Task: estimate the SevenNet-0 (machine-learned potential) result for SrRh2O6 in P-31m.
Answer: formation enthalpy -1.19 eV per atom

Task: estimate the SevenNet-0 (machine-learned potential) result for Ti3Ge2SiN8 in R3m, #160.
Answer: formation enthalpy -0.86 eV per atom

Q: What does SevenNet-l3i5 (machine-learned potential) give for Pd2CuSn in Fm-3m?
A: The formation enthalpy is -0.40 eV per atom.

Task: estimate the GGA-PBE result for Nb8Co2PdSb4 in I-42m, #121.
Answer: formation enthalpy -0.29 eV per atom

Task: estimate the r²SCAN+SOC result for Hg2CdTe3 in I4/mmm, #139 (remark: doubtful: it includes the strain energy of another functional's geometry).
Answer: formation enthalpy -0.18 eV per atom

Q: What does r2SCAN meta-GGA give for MgZnGe in P63/mmc?
A: The formation enthalpy is -0.07 eV per atom.

Q: What does mBEEF give for Sc6FeSe2 in P-62m, #189?
A: The formation enthalpy is -0.71 eV per atom.

Q: What does PET-OMat-S (machine-learned potential) give for Hf4GaC2Te in P-6m2, #187?
A: The formation enthalpy is -0.80 eV per atom.

Q: What does GGA-PBEsol give for Mn2FeNi2CoAl2 in P-4m2, #115?
A: The formation enthalpy is -0.31 eV per atom.

Task: estimate the MACE-MPA-0 (machine-learned potential) result for Sc4PtZnAlGa in R3m, #160.
Answer: formation enthalpy -0.68 eV per atom

Task: estimate the HSE06 hybrid DFT result for InGa3N2As2 in Cmm2, #35 (remark: doubtful: it includes the strain energy of another functional's geometry).
Answer: formation enthalpy -0.10 eV per atom

Q: What does AM05 give for Pb2CdSnS4 in Cmmm, #65 (remark: doubtful: it includes the strain energy of another functional's geometry)?
A: The formation enthalpy is -0.42 eV per atom.

Task: estimate the GGA-PBEsol result for CsAuTe in Cmcm.
Answer: formation enthalpy -0.62 eV per atom

Task: estimate the MACE-MPA-0 (machine-learned potential) result for Ti4FeZn in P4/mmm.
Answer: formation enthalpy -0.20 eV per atom

Task: estimate the DFT-LDA result for SrAu2S2 in P-3m1, #164 (remark: doubtful: it includes the strain energy of another functional's geometry).
Answer: formation enthalpy -0.76 eV per atom

Task: estimate the GGA-PBEsol result for Cd2Al3GaSe8 in C2, #5.
Answer: formation enthalpy -0.72 eV per atom